Computed values

Q: What does r2SCAN give for an O atom (bonded to 2 Ga and 1 Zn; 2.42 Å from the defect) at an O vacancy holding two H (charge 0; as two H on metals; the missing O was bonded to 1 Ga and 3 Zn; nearest metals Zn at 1.6 Å, Ga at 1.9 Å, Zn at 1.9 Å, Zn at 3.0 Å and Zn at 3.2 Å) in amorphous ternary oxide containing gallium and zinc in a mole ratio of 1 to 2 (remark: not checked against measurements; a learned potential made the glass; with the core hole its sign may differ)?
A: The O 1s binding energy shift in the initial-state approximation, relative to the O mean in the pristine film is -0.24 eV and the initial-state O 1s core-level shift (CLS) from the same atom's binding energy in the pristine structure is -0.32 eV.

Q: What does r2SCAN give for an O atom (bonded to 1 In, 1 Ga and 2 Zn; 3.22 Å from the defect) at interstitial H (charge +1; as a hydroxyl; nearest metals Ga at 2.3 Å, In at 2.8 Å, In at 2.9 Å, In at 3.2 Å and In at 3.3 Å) in low-density amorphous structure of InGaZnO₄ at 5.53 grams per cubic centimetre (remark: not checked against measurements; a learned potential made the glass; without the cell's charged background, about 0.2 eV higher per unit of positive charge; with the core hole its sign may differ)?
A: The O 1s binding energy shift in the initial-state approximation, relative to the O mean in the pristine film is 0.78 eV and the initial-state O 1s core-level shift (CLS) from the same atom's binding energy in the pristine structure is 0.29 eV.

Q: What does r2SCAN give for an O atom (bonded to 2 In and 2 Zn; 2.58 Å from the defect) at an O vacancy holding one H (charge +1; as H on metal; the missing O was bonded to 3 In and 1 Ga; nearest metals In at 2.0 Å, In at 2.2 Å, In at 2.3 Å, Ga at 2.8 Å and Zn at 3.2 Å) in amorphous In-Ga-Zn oxide (In:Ga:Zn = 3:1:2) (remark: not checked against measurements; a learned potential made the glass; without the cell's charged background, about 0.2 eV higher per unit of positive charge; with the core hole its sign may differ)?
A: The O 1s binding energy shift in the initial-state approximation, relative to the O mean in the pristine film is 0.47 eV and the initial-state O 1s core-level shift (CLS) from the same atom's binding energy in the pristine structure is 0.14 eV.

Q: What does r2SCAN give for an O atom (bonded to 1 In and 3 Zn; 2.92 Å from the defect) at an O vacancy holding one H (charge -1; as H on metal; the missing O was bonded to 2 In and 2 Zn; nearest metals In at 1.7 Å, Zn at 1.9 Å, Zn at 2.0 Å, Zn at 2.6 Å and Zn at 3.3 Å) in amorphous In-Ga-Zn oxide (In:Ga:Zn = 1:1:2) (remark: not checked against measurements; a learned potential made the glass; it may ionize in a larger cell; metals trap two of the electrons, and in HSE06 such forms are almost never as stable as charge +1; includes a lasting rearrangement of the glass; without the cell's charged background, about 0.2 eV higher per unit of positive charge; with the core hole its sign may differ)?
A: The O 1s binding energy shift in the initial-state approximation, relative to the O mean in the pristine film is 0.07 eV and the initial-state O 1s core-level shift (CLS) from the same atom's binding energy in the pristine structure is -0.01 eV.

Q: What does r2SCAN give for an O atom (bonded to 1 In and 3 Zn; 3.47 Å from the defect) at interstitial H (charge -1; as H on metal; nearest metals Zn at 1.7 Å, Zn at 1.8 Å, Zn at 2.7 Å, Zn at 3.1 Å and Zn at 3.2 Å) in amorphous InGaZnO_x (In/Ga/Zn molar ratio 5/1/6) (remark: not checked against measurements; a learned potential made the glass; usually not the lowest form at this charge; without the cell's charged background, about 0.2 eV higher per unit of positive charge; with the core hole its sign may differ)?
A: The O 1s binding energy shift in the initial-state approximation, relative to the O mean in the pristine film is 0.11 eV and the initial-state O 1s core-level shift (CLS) from the same atom's binding energy in the pristine structure is 0.08 eV.

Q: What does r2SCAN give for an O atom (bonded to 3 In; 3.75 Å from the defect) at an O vacancy (charge +2; the missing O was bonded to 2 In and 2 Zn; nearest metals In at 2.0 Å, Zn at 2.4 Å, In at 2.7 Å, Zn at 2.8 Å and In at 3.4 Å) in amorphous InGaZnO_x (In/Ga/Zn molar ratio 4/1/1) (remark: not checked against measurements; a learned potential made the glass; includes a lasting rearrangement of the glass; without the cell's charged background, about 0.2 eV higher per unit of positive charge; with the core hole its sign may differ)?
A: The O 1s binding energy shift in the initial-state approximation, relative to the O mean in the pristine film is 0.21 eV and the initial-state O 1s core-level shift (CLS) from the same atom's binding energy in the pristine structure is -0.02 eV.

Q: What does r2SCAN give for an O atom (bonded to 4 In; 2.84 Å from the defect) at interstitial H (charge -1; as H on metal; nearest metals In at 1.9 Å, In at 2.3 Å, In at 2.7 Å, In at 3.2 Å and Ga at 3.4 Å) in amorphous In-Ga oxide (In:Ga = 1:1) (remark: not checked against measurements; a learned potential made the glass; usually not the lowest form at this charge; without the cell's charged background, about 0.2 eV higher per unit of positive charge; with the core hole its sign may differ)?
A: The O 1s binding energy shift in the initial-state approximation, relative to the O mean in the pristine film is 0.07 eV and the initial-state O 1s core-level shift (CLS) from the same atom's binding energy in the pristine structure is 0.01 eV.

Task: estimate the r2SCAN result for an O atom (neighbours Zn at 1.90 Å (which has 4 O), Zn at 2.01 Å (4 O), In at 2.17 Å (5 O), In at 2.25 Å (5 O); 2.56 Å from the defect) at an O vacancy holding two H (charge 0; as two H on metals; the missing O was bonded to 1 In, 1 Ga and 2 Zn; nearest metals In at 1.9 Å, Ga at 2.0 Å, Zn at 2.1 Å, Zn at 2.2 Å and Zn at 3.6 Å) in amorphous InGaZnO_x (In/Ga/Zn molar ratio 2/1/1) (remark: not checked against measurements; a learned potential made the glass; with the core hole its sign may differ).
Answer: O 1s binding energy shift in the initial-state approximation, relative to the O mean in the pristine film 0.21 eV and initial-state O 1s core-level shift (CLS) from the same atom's binding energy in the pristine structure 0.34 eV

Task: estimate the r2SCAN result for an O atom (bonded to 1 In and 3 Zn; 3.14 Å from the defect) at interstitial H (charge -1; as H on metal; nearest metals In at 1.8 Å, In at 2.5 Å, In at 2.9 Å, In at 3.2 Å and Zn at 3.3 Å) in amorphous In-Ga-Zn oxide (In:Ga:Zn = 2:1:3) (remark: not checked against measurements; a learned potential made the glass; usually not the lowest form at this charge; without the cell's charged background, about 0.2 eV higher per unit of positive charge; with the core hole its sign may differ).
Answer: O 1s binding energy shift in the initial-state approximation, relative to the O mean in the pristine film -0.12 eV and initial-state O 1s core-level shift (CLS) from the same atom's binding energy in the pristine structure 0.04 eV

Task: estimate the r2SCAN result for an O atom (bonded to 4 In; 3.74 Å from the defect) at an O vacancy holding one H (charge +1; as H on metal; the missing O was bonded to 1 In and 2 Ga; nearest metals Ga at 1.7 Å, In at 2.2 Å, Ga at 2.4 Å, Ga at 2.7 Å and Ga at 3.5 Å) in amorphous ternary oxide containing indium and gallium in a mole ratio of 3 to 1 (remark: not checked against measurements; a learned potential made the glass; without the cell's charged background, about 0.2 eV higher per unit of positive charge; with the core hole its sign may differ).
Answer: O 1s binding energy shift in the initial-state approximation, relative to the O mean in the pristine film -0.20 eV and initial-state O 1s core-level shift (CLS) from the same atom's binding energy in the pristine structure 0.09 eV

Q: What does r2SCAN give for an O atom (bonded to 1 Ga and 2 Zn; 3.93 Å from the defect) at an O vacancy holding one H (charge -1; as H on metal; the missing O was bonded to 1 Ga and 2 Zn; nearest metals Ga at 1.5 Å, Zn at 1.7 Å, Zn at 1.8 Å, Zn at 2.7 Å and Ga at 3.3 Å) in amorphous In-Ga-Zn oxide (In:Ga:Zn = 1:3:6) (remark: not checked against measurements; a learned potential made the glass; metals trap two of the electrons, and in HSE06 such forms are almost never as stable as charge +1; without the cell's charged background, about 0.2 eV higher per unit of positive charge; with the core hole its sign may differ)?
A: The O 1s binding energy shift in the initial-state approximation, relative to the O mean in the pristine film is 0.17 eV and the initial-state O 1s core-level shift (CLS) from the same atom's binding energy in the pristine structure is -0.16 eV.

Task: estimate the r2SCAN result for an O atom (neighbours In at 2.06 Å (which has 6 O), In at 2.08 Å (5 O), In at 2.09 Å (5 O), In at 2.46 Å (6 O); 3.97 Å from the defect) at interstitial H (charge -1; as H on metal; nearest metals In at 1.8 Å, In at 2.1 Å, Zn at 2.3 Å, In at 3.2 Å and In at 3.3 Å) in amorphous InGaZnO_x (In/Ga/Zn molar ratio 5/1/3) (remark: not checked against measurements; a learned potential made the glass; usually not the lowest form at this charge; includes a lasting rearrangement of the glass; without the cell's charged background, about 0.2 eV higher per unit of positive charge; with the core hole its sign may differ).
Answer: O 1s binding energy shift in the initial-state approximation, relative to the O mean in the pristine film -0.33 eV and initial-state O 1s core-level shift (CLS) from the same atom's binding energy in the pristine structure 0.57 eV

Q: What does r2SCAN give for an O atom (bonded to 1 Ga and 2 Zn; 3.87 Å from the defect) at interstitial H (charge -1; as H on metal; nearest metals Ga at 1.8 Å, In at 1.8 Å, Zn at 2.5 Å, In at 2.8 Å and Ga at 2.8 Å) in amorphous InGaZnO_x (In/Ga/Zn molar ratio 4/2/3) (remark: not checked against measurements; a learned potential made the glass; usually not the lowest form at this charge; without the cell's charged background, about 0.2 eV higher per unit of positive charge; with the core hole its sign may differ)?
A: The O 1s binding energy shift in the initial-state approximation, relative to the O mean in the pristine film is -0.15 eV and the initial-state O 1s core-level shift (CLS) from the same atom's binding energy in the pristine structure is 0.23 eV.

Task: estimate the r2SCAN result for an O atom (bonded to 3 Ga; 3.45 Å from the defect) at interstitial H (charge +1; as a hydroxyl; nearest metals Ga at 2.4 Å, Ga at 2.5 Å, In at 2.6 Å, In at 2.9 Å and In at 3.1 Å) in amorphous In-Ga oxide (In:Ga = 1:2) (remark: not checked against measurements; a learned potential made the glass; without the cell's charged background, about 0.2 eV higher per unit of positive charge; with the core hole its sign may differ).
Answer: O 1s binding energy shift in the initial-state approximation, relative to the O mean in the pristine film 0.79 eV and initial-state O 1s core-level shift (CLS) from the same atom's binding energy in the pristine structure 0.18 eV

Q: What does r2SCAN give for an O atom (bonded to 2 Ga and 1 Zn; 3.34 Å from the defect) at an O vacancy (charge +2; the missing O was bonded to 2 Ga and 1 Zn; nearest metals Zn at 2.2 Å, Ga at 2.3 Å, Ga at 2.3 Å, Ga at 3.0 Å and Ga at 3.2 Å) in amorphous In-Ga-Zn oxide (In:Ga:Zn = 1:2:1) (remark: not checked against measurements; a learned potential made the glass; without the cell's charged background, about 0.2 eV higher per unit of positive charge; with the core hole its sign may differ)?
A: The O 1s binding energy shift in the initial-state approximation, relative to the O mean in the pristine film is 0.14 eV and the initial-state O 1s core-level shift (CLS) from the same atom's binding energy in the pristine structure is 0.07 eV.

Task: estimate the r2SCAN result for an O atom (of a hydroxyl; neighbours Zn at 2.01 Å (which has 4 O), Zn at 2.03 Å (4 O), Zn at 2.10 Å (4 O); H at 0.977 Å; 0.98 Å from the defect) at interstitial H (charge -1; as a hydroxyl; nearest metals In at 2.3 Å, Zn at 2.4 Å, Zn at 2.5 Å, Zn at 2.5 Å and Zn at 2.6 Å) in amorphous ternary oxide containing indium and zinc in a mole ratio of 1 to 5 (remark: not checked against measurements; a learned potential made the glass; metals trap two of the electrons, and in HSE06 such forms are almost never as stable as charge +1; without the cell's charged background, about 0.2 eV higher per unit of positive charge; with the core hole its sign may differ).
Answer: O 1s binding energy shift in the initial-state approximation, relative to the O mean in the pristine film 0.99 eV and initial-state O 1s core-level shift (CLS) from the same atom's binding energy in the pristine structure 0.69 eV

Q: What does r2SCAN give for an O atom (bonded to 3 Ga; to 2 Ga without the defect; 2.97 Å from the defect) at an O vacancy (charge 0; the missing O was bonded to 3 Ga; nearest metals Ga at 1.4 Å, Ga at 1.5 Å, Ga at 2.1 Å, Ga at 3.2 Å and Ga at 3.3 Å) in amorphous ternary oxide containing gallium and zinc in a mole ratio of 5 to 1 (remark: not checked against measurements; a learned potential made the glass; with the core hole its sign may differ)?
A: The O 1s binding energy shift in the initial-state approximation, relative to the O mean in the pristine film is 0.12 eV and the initial-state O 1s core-level shift (CLS) from the same atom's binding energy in the pristine structure is 1.20 eV.

Task: estimate the r2SCAN result for an O atom (bonded to 3 In; to 2 In and 1 Zn without the defect; 3.79 Å from the defect) at interstitial H (charge -1; as a hydroxyl; nearest metals Ga at 2.4 Å, Zn at 2.4 Å, Ga at 2.6 Å, In at 2.8 Å and Zn at 2.9 Å) in amorphous InGaZnO_x (In/Ga/Zn molar ratio 2/2/1) (remark: not checked against measurements; a learned potential made the glass; it may ionize in a larger cell; metals trap two of the electrons, and in HSE06 such forms are almost never as stable as charge +1; without the cell's charged background, about 0.2 eV higher per unit of positive charge; with the core hole its sign may differ).
Answer: O 1s binding energy shift in the initial-state approximation, relative to the O mean in the pristine film -0.29 eV and initial-state O 1s core-level shift (CLS) from the same atom's binding energy in the pristine structure -0.20 eV

Task: estimate the r2SCAN result for an O atom (bonded to 3 Ga; 3.25 Å from the defect) at an O vacancy (charge 0; the missing O was bonded to 3 Ga; nearest metals Ga at 1.6 Å, Ga at 1.6 Å, Ga at 1.9 Å, Ga at 3.4 Å and Ga at 3.5 Å) in amorphous Ga2O3 (remark: not checked against measurements; a learned potential made the glass; with the core hole its sign may differ).
Answer: O 1s binding energy shift in the initial-state approximation, relative to the O mean in the pristine film -0.12 eV and initial-state O 1s core-level shift (CLS) from the same atom's binding energy in the pristine structure -0.21 eV

Q: What does r2SCAN give for an O atom (bonded to 1 In and 3 Zn; 3.00 Å from the defect) at an O vacancy holding two H (charge 0; as two H on metals; the missing O was bonded to 1 Ga and 2 Zn; nearest metals Zn at 1.8 Å, Zn at 1.9 Å, Ga at 2.4 Å, Zn at 3.3 Å and Ga at 3.3 Å) in amorphous InGaZnO_x (In/Ga/Zn molar ratio 1/1/4) (remark: not checked against measurements; a learned potential made the glass; with the core hole its sign may differ)?
A: The O 1s binding energy shift in the initial-state approximation, relative to the O mean in the pristine film is 0.49 eV and the initial-state O 1s core-level shift (CLS) from the same atom's binding energy in the pristine structure is 0.09 eV.

Task: estimate the r2SCAN result for an O atom (of a hydroxyl; neighbours Zn at 1.94 Å (which has 4 O), Zn at 2.07 Å (4 O), In at 2.38 Å (6 O); H at 0.973 Å; 0.97 Å from the defect) at interstitial H (charge -1; as a hydroxyl; nearest metals In at 2.4 Å, Zn at 2.5 Å, Zn at 2.6 Å, Zn at 2.8 Å and Zn at 2.9 Å) in amorphous ternary oxide containing indium and zinc in a mole ratio of 1 to 3 (remark: not checked against measurements; a learned potential made the glass; it may ionize in a larger cell; metals trap two of the electrons, and in HSE06 such forms are almost never as stable as charge +1; includes a lasting rearrangement of the glass; without the cell's charged background, about 0.2 eV higher per unit of positive charge; with the core hole its sign may differ).
Answer: O 1s binding energy shift in the initial-state approximation, relative to the O mean in the pristine film 0.76 eV and initial-state O 1s core-level shift (CLS) from the same atom's binding energy in the pristine structure 0.72 eV

Q: What does r2SCAN give for an O atom (bonded to 1 Ga and 3 Zn; 3.93 Å from the defect) at interstitial H (charge -1; as a hydroxyl; nearest metals Ga at 2.2 Å, Ga at 2.4 Å, Zn at 2.4 Å, Zn at 2.6 Å and Zn at 2.7 Å) in amorphous ternary oxide containing gallium and zinc in a mole ratio of 1 to 1 (remark: not checked against measurements; a learned potential made the glass; metals trap two of the electrons, and in HSE06 such forms are almost never as stable as charge +1; includes a lasting rearrangement of the glass; without the cell's charged background, about 0.2 eV higher per unit of positive charge; with the core hole its sign may differ)?
A: The O 1s binding energy shift in the initial-state approximation, relative to the O mean in the pristine film is 0.15 eV and the initial-state O 1s core-level shift (CLS) from the same atom's binding energy in the pristine structure is -0.12 eV.

Task: estimate the r2SCAN result for an O atom (bonded to 3 In and 1 Ga; 3.99 Å from the defect) at an O vacancy holding one H (charge +1; as H on metal; the missing O was bonded to 3 In and 1 Ga; nearest metals Ga at 1.9 Å, In at 2.2 Å, In at 2.4 Å, In at 2.5 Å and Ga at 3.4 Å) in amorphous In-Ga-Zn oxide (In:Ga:Zn = 2:1:2) (remark: not checked against measurements; a learned potential made the glass; without the cell's charged background, about 0.2 eV higher per unit of positive charge; with the core hole its sign may differ).
Answer: O 1s binding energy shift in the initial-state approximation, relative to the O mean in the pristine film 0.34 eV and initial-state O 1s core-level shift (CLS) from the same atom's binding energy in the pristine structure 0.03 eV

Task: estimate the r2SCAN result for an O atom (bonded to 2 In and 1 Ga; 3.97 Å from the defect) at interstitial H (charge -1; as a hydroxyl; nearest metals Zn at 2.5 Å, Ga at 2.6 Å, In at 2.8 Å, In at 2.9 Å and In at 3.0 Å) in amorphous InGaZnO_x (In/Ga/Zn molar ratio 2/3/1) (remark: not checked against measurements; a learned potential made the glass; metals trap two of the electrons, and in HSE06 such forms are almost never as stable as charge +1; includes a lasting rearrangement of the glass; without the cell's charged background, about 0.2 eV higher per unit of positive charge; with the core hole its sign may differ).
Answer: O 1s binding energy shift in the initial-state approximation, relative to the O mean in the pristine film -0.05 eV and initial-state O 1s core-level shift (CLS) from the same atom's binding energy in the pristine structure 0.09 eV